DFT results

Ta2ReC2 (I4/mmm, No. 139)
functional: DFT (PBEsol)
crystallographic density Dx: 16.05 g cm⁻³
decomposition energy ΔEd (compound minus competing phases): 120 meV/atom
electronic DOS g(EF): 0.57 per eV per atom

ZnNi2GeO5 (P21/m, No. 11)
functional: r2SCAN+U
crystallographic density Dx: 6.20 g cm⁻³
decomposition energy ΔEd (compound minus competing phases): 31 meV/atom

Sc7HfO4N4 (P4/mmm, No. 123)
functional: DFT (r2SCAN)
crystallographic density Dx: 5.70 g cm⁻³
decomposition energy ΔEd (compound minus competing phases): 72 meV/atom
cohesion energy: 6.75 eV atom⁻¹
electronic DOS g(EF): 0.27 per eV per atom

NdPd4H4 (I4/m, No. 87)
functional: r2SCAN+rVV10
crystallographic density Dx: 9.56 g cm⁻³
electronic DOS g(EF): 0.199 per eV per atom

MnFe2B4 (Immm, No. 71)
functional: DFT (r2SCAN)
crystallographic density Dx: 6.28 g cm⁻³
decomposition energy ΔEd (compound minus competing phases): 31 meV/atom
cohesion energy: 5.61 eV atom⁻¹
electronic DOS g(EF): 0.26 per eV per atom

ScAlP (Pnma)
functional: r2SCAN+rVV10
crystallographic density Dx: 3.43 g cm⁻³
decomposition energy ΔEd (compound minus competing phases): 280 meV/atom
cohesion energy: 4.69 eV atom⁻¹
electronic DOS g(EF): 0.37 per eV per atom

YFeAsO6 (P-1)
functional: r2SCAN+U+rVV10
crystallographic density Dx: 4.98 g cm⁻³
decomposition energy ΔEd (compound minus competing phases): 70 meV/atom

In3C (Pm-3m, No. 221)
functional: DFT (r2SCAN)
crystallographic density Dx: 5.48 g cm⁻³
decomposition energy ΔEd (compound minus competing phases): 1126 meV/atom
cohesion energy: 2.58 eV atom⁻¹
electronic DOS g(EF): 0.52 per eV per atom

PbS2 (P-3m1, No. 164)
functional: r2SCAN+rVV10
crystallographic density Dx: 6.18 g cm⁻³
decomposition energy ΔEd (compound minus competing phases): 359 meV/atom
cohesion energy: 3.17 eV atom⁻¹

Si2CO2 (P21, No. 4)
functional: r2SCAN+rVV10
crystallographic density Dx: 2.87 g cm⁻³
decomposition energy ΔEd (compound minus competing phases): 65 meV/atom
cohesion energy: 6.51 eV atom⁻¹

La2PdS5 (P-1)
functional: r2SCAN+rVV10
crystallographic density Dx: 4.85 g cm⁻³
decomposition energy ΔEd (compound minus competing phases): 170 meV/atom
cohesion energy: 5.12 eV atom⁻¹

La2TiWS6 (P-1, No. 2)
functional: r2SCAN+rVV10
crystallographic density Dx: 5.58 g cm⁻³
decomposition energy ΔEd (compound minus competing phases): 67 meV/atom
cohesion energy: 5.85 eV atom⁻¹
electronic DOS g(EF): 0.15 per eV per atom

Y2Cu2MgS5 (Cmcm, No. 63)
functional: r2SCAN+rVV10
crystallographic density Dx: 3.98 g cm⁻³
decomposition energy ΔEd (compound minus competing phases): 45 meV/atom
cohesion energy: 5.01 eV atom⁻¹

YScTe3 (Pnma, No. 62)
functional: r2SCAN+rVV10
crystallographic density Dx: 5.75 g cm⁻³
decomposition energy ΔEd (compound minus competing phases): 24 meV/atom
cohesion energy: 4.75 eV atom⁻¹

CsRuO4(O2)Cl (P21)
functional: DFT (r2SCAN)
crystallographic density Dx: 3.40 g cm⁻³
decomposition energy ΔEd (compound minus competing phases): 28 meV/atom
cohesion energy: 3.70 eV atom⁻¹

BaTi5GaN2 (Cmcm, No. 63)
functional: DFT (r2SCAN)
crystallographic density Dx: 4.63 g cm⁻³
decomposition energy ΔEd (compound minus competing phases): 93 meV/atom
cohesion energy: 5.25 eV atom⁻¹
electronic DOS g(EF): 0.51 per eV per atom